Crystal, Symmetry, System, Method, EA [eV]
AgAlP2S6, C2, "(001) surface, ending in 3 S over P, from the bulk band edges", r2SCAN+rVV10, 3.79
EuBi2O4I, P4/mmm, "(0 0 1) surface, outermost layer a half-occupied layer of I, subsurface Bi, from the bulk band edges", HSE06, 5.05
BaMn2Bi2, I4/mmm, "(1 0 1) surface, outermost layer Bi, subsurface Mn, from the bulk band edges", HSE06, 3.87
BiZrO4, P-1, "(010) surface, ending in half a plane of O over half a plane of O and Bi, from the bulk band edges", r²SCAN, 4.31
Bi2OSe2, P4/nmm, "(1 0 0) surface, outermost layer Bi2OSe2, subsurface Bi2OSe2, from the bulk band edges", r2SCAN+rVV10, 4.15
Mg3ZnTe4, P-43m, "(1 1 0) surface, outermost layer Mg2Te2, subsurface MgZnTe2, from the bulk band edges", r2SCAN+rVV10, 3.46
BaRh2Si9, C2/c, "(001) surface, ending in Si over 2 Si, from the bulk band edges", HSE06, 4.26
Zn3V4(PO4)6, P-1, "(001) surface, ending in O over V, O and P, from the bulk band edges", r2SCAN+U, 4.26